Simulation summary

Q: What does HSE give for a substitutional iodine impurity at the sulfur site (I_S) (site 4 of 4) in wurtzite-kesterite Ag₂ZnSiS₄ (site fraction 1/16)?
A: The calculated largest energy gap near the Fermi level is 1.769 eV, the calculated E_gap (HOMO-LUMO) is 0.748 eV, the net magnetic moment of the simulation cell (spin only) is 1 Bohr magnetons and the highest spin magnetic moment among all atomic sites is 0.261 Bohr magnetons.
As measured, undoped Ag2ZnSiS4 (Pc) has an optical gap of 3.28 eV.

Task: estimate the HSE result for a neutral Sr vacancy (site 1 of 3) in BaSr3Zr4O12 in Pm (40-atom cell).
Answer: calculated largest energy gap near the Fermi level 4.537 eV, calculated E_gap (HOMO-LUMO) 0.000 eV, net magnetic moment of the simulation cell (spin only) 2 Bohr magnetons and highest spin magnetic moment among all atomic sites 0.247 Bohr magnetons

Task: estimate the HSE result for scandium bismuth sulfide (ScBi₃S₆) in R3̄.
Answer: calculated largest energy gap near the Fermi level 2.580 eV and calculated E_gap (HOMO-LUMO) 2.580 eV

Task: estimate the TASK result for cadmium arsenide (CdAs₂) in I4₁22.
Answer: calculated largest energy gap near the Fermi level 0.979 eV and calculated E_gap (HOMO-LUMO) 0.979 eV
In experiments on it, the band gap is 1.0 eV (tetragonal).